Calculated properties

At the optPBE-vdW level, the Cl_Se defect (site 1 of 8) in a sheet of Ti₂Hf₃Se₈Te₂ (1 of 16 replaced) (remark: doubtful: it includes the strain energy of another functional's geometry) shows a substitutional energy of -0.9 eV.
At the DFT-HSE06 level, the Cd_Mg defect in Ag₂Au₅Mg (space group C2/m) (1 of 4 replaced) shows a substitutional energy of 1.0 eV.
According to DFT-PBEsol, Ir substituting for V in scheelite-type LuVO4 (space group I41/a) (1 in 4) has a substitutional energy of 7.8 eV.
At the rSCAN level, the Sb_B defect in Mg₃BN₃ (magnesium boron nitride) (space group P4/mmm) (1 of 8 replaced) (remark: doubtful: it includes the strain energy of another functional's geometry) shows a substitutional energy of 6.4 eV.
At the DFT-r2SCAN level, the Si_Ga defect in GaZnAu₆Ba₂ (space group R3̄m) (1 of 4 replaced) shows a substitutional energy of 0.1 eV.
At the DFT-r2SCAN level, Ga substituting for Hf in Hf2S (space group P63/mmc) (1 in 16) shows a substitutional energy of 1.1 eV.
According to DFT-PBEsol, the Sr_Ba defect in InPt₂Ba (space group P6₃/mmc) (1 of 8 replaced) has a substitutional energy of 0.0 eV.
According to DFT-r2SCAN, the Sn_As defect (site 2 of 2) in In₅P₂As₃ (space group F222) (1 of 9 replaced) has a substitutional energy of 1.7 eV.
At the DFT-r2SCAN level, the Gd_W defect in wolframite nickel tungstate (1 of 4 replaced) (remark: not the ground state; doubtful: it includes the strain energy of another functional's geometry) shows a substitutional energy of 1.6 eV.
At the PET-OMat-S (machine-learned potential) level, the Ru_Rh defect (4-fold site) in PtRh₃La₂P₄ (space group C222) (1 of 9 replaced) shows a substitutional energy of 0.3 eV.
At the DFT-HSE06 level, the Co_Fe defect in Al₃FeRu₄ (space group P4/mmm) (1 of 4 replaced) (remark: doubtful: it includes the strain energy of another functional's geometry) shows a substitutional energy of 1.0 eV.
According to TM, Pb substituting for Al (site 3 of 5) in Ba2Al7Ge (space group P-4m2) (1 in 28) (remark: doubtful: it includes the strain energy of another functional's geometry) has a substitutional energy of 0.3 eV.
At the DFT-PBEsol level, the P_Te defect (next to 5 Pb and 1 Sn) in SnPb₆Te₇ (space group R3̄) (1 of 14 replaced) (remark: doubtful) shows a substitutional energy of 1.1 eV.
At the TM level, In substituting for B (3-fold site) in LaB3O6 (space group C2/c) (1 in 12) (remark: doubtful: it includes the strain energy of another functional's geometry) shows a substitutional energy of 4.1 eV.
At the SevenNet-l3i5 (machine-learned potential) level, the Pb_Sn defect (site 1 of 5) in Sn₅Ge₂Si₅ (space group P1) (1 of 10 replaced) shows a substitutional energy of 0.8 eV.
At the DFT (LDA) level, the Se_O defect (5-fold site) in orthorhombic cadmium stannate (1 of 16 replaced) (remark: doubtful: it includes the strain energy of another functional's geometry) shows a substitutional energy of 3.6 eV.